DFT results

hexagonal GaInSe2 (P63mc), two-dimensional structure, 4 layers / PBE+D3(BJ) (remark: doubtful) / directionally averaged hole effective mass (harmonic mean): 1.452 m_0
monoclinic TiHfCl8 (P2), I-for-Cl substitution (site 4 of 4), 1 in 24 / PBE+D3(BJ) / a: 6.124 angstrom / b-axis lattice constant: 7.379 angstrom / unit cell dimension c: 6.323 angstrom / ⟨d⟩ from the doped site to its 2 NNs: 2.852 angstrom / volume change per atom: 2.910 %
Ge3Si3N8 (R3), neutral Ge vacancy, 28-atom cell, from the pure elements / DFT (PBE) / E_f: 7.76 eV
(10-10) trigonal MoVN2 surface (P-3m1), 9.6 Å film / DFT (PBEsol) / workfunction: 4.43 eV
(10-10) hexagonal ZnTe surface (P63mc), 3.7 Å film / HSE06@PBE / VBM depth below vacuum: 5.84 eV [experiment: ZnTe (F-43m): ionisation energy = 5.79 eV]
Ca2SnO4 (Pbam), (010) surface, 4.8 Å film / DFT (PBE) (remark: doubtful: it includes the strain energy of another functional's geometry) / surface formation energy: 1.29 J m-2
Sc2AlN3 (C2/m), neutral Al-on-Sc antisite (site 1 of 2), 36-atom cell / DFT-LDA / average outward relaxation of the first-neighbor shell around the defect: -0.068 angstrom / largest displacement of a host atom: 0.092 angstrom
FeVTe4 (P-6m2), neutral Te vacancy (next to 3 Fe), 24-atom cell / rev-vdW-DF2 / average outward relaxation of the first-neighbor shell around the defect: 0.393 angstrom / largest displacement of a host atom: 1.506 angstrom
M'-YTaO4 (P2/c), neutral Y-on-Ta antisite, 24-atom cell, from the pure elements / DFT (PBE) (remark: doubtful: it includes the strain energy of another functional's geometry) / E_f: 4.33 eV
orthorhombic NbTiHfN3 (Imm2) / PET-OMat-S (machine-learned potential) (remark: without LO-TO splitting) / highest Γ-point phonon frequency: 589 cm^-1
tetragonal Al3Sb2As (I-4m2) / MACE-MPA-0+D3(BJ) (machine-learned potential) / mean atomic volume: 26.6 A^3/atom
cubic HgBa (Pm-3m), neutral Ba vacancy, 32-atom cell, Hg-rich / PET-MAD-S 1.6 (machine-learned potential) / E_f: 0.83 eV
Y2Hf2O7 (C2/m), (010) surface, 14.1 Å film / DFT-LDA / EA: 2.14 eV
tetragonal TiZrPb2O6 (P4mm), neutral Pb vacancy, 30-atom cell, from the pure elements / DFT (PBE) / E_f: 3.98 eV
orthorhombic Al2TaTi (Amm2), neutral Al vacancy (next to 4 Al, 6 Ta and 2 Ti), 24-atom cell / DFT (PBEsol) / average outward relaxation of the first-neighbor shell around the defect: -0.024 angstrom / largest displacement of a host atom: 0.054 angstrom
SnSiO4 (Cmmm), N substituting for O (4-fold site), 12.5% N / SCAN / total spin moment per cell: 1 μB / maximum spin magnetic moment on a single atom: 0.639 μB